Calculated properties

HSE06 run on Cu2Sn3 (space group R-3c), (0001) surface, 5.2 Å film finished: calculated energy band gap = 0.00 eV
HSE06 run on barium indium phosphide (BaInP), film, in (100) orientation,, film thickness ~8 Å, plane indexed on the ordered lattice finished: calculated energy band gap = 0.00 eV
PBEsol run on Ag2TlAsS4 (space group I222) finished: calculated energy band gap = 0.33 eV
HSE06 run on Au6Cu7 (space group R-3m) finished: calculated energy band gap = 0.00 eV
PBEsol run on calcium magnesium copper phosphide (CaMgCu2P2) (space group P-3m1) finished: calculated energy band gap = 0.00 eV
r2SCANh run on AgAu3Hg4Se3S (space group P1) finished: calculated energy band gap = 0.96 eV
r2SCAN run on ZnCd2Hg2Se2Te3 (space group Cm) finished: calculated energy band gap = 0.33 eV
HSE06 run on Ba-Cu-Ga compound BaCuGa2 (space group Cmcm), (001) surface plane, 3.5 Å thick film finished: calculated energy band gap = 0.00 eV
HSE06 run on Ti2Nb2CN3 (space group P4mm), (110) surface, 10.8 Å film finished: calculated energy band gap = 0.00 eV
HSEsol+SOC run on Pd-Hg compound PdHg (space group P2_13), (001) surface plane, 10.4 Å thick film finished: calculated energy band gap = 0.00 eV
HSE06 run on Sn4SbAs2 (space group I-42m), (101) surface plane, 5.2 Å thick film finished: calculated energy band gap = 0.00 eV
r2SCAN+D3(BJ) run on beta-As2Te3 (space group R-3m), sheet, 2 layers finished: calculated energy band gap = 0.55 eV [experiment: bulk As2Te3 (C2/m): band gap = 1.0 eV (298 K)]
HSE06 run on Ta-V-Cr-Rh compound Ta2V2CrRh (space group Pm) finished: calculated energy band gap = 0.00 eV
HISS+SOC run on Te2Se (space group P6_3mc), freestanding sheet, 4L finished: calculated energy band gap = 0.00 eV
sX-LDA run on PtSbAs (space group P2_13) finished: calculated energy band gap = 0.00 eV
HSE06 run on HfZrCSi (space group P4/mmm) finished: calculated energy band gap = 0.00 eV